Calculations on YInSc2Te2 (No. 99) (-0.8% (001) biaxial strain) with PET-OMat-S (machine-learned potential) yield an energy relative to the unstrained cell of 0.921 meV/atom and a mean in-plane stress, positive in tension of -0.686 GPa. Calculations on SrSe2 (No. 15) with PET-OMat-S (machine-learned potential) yield a volume of 30 Å³ per atom.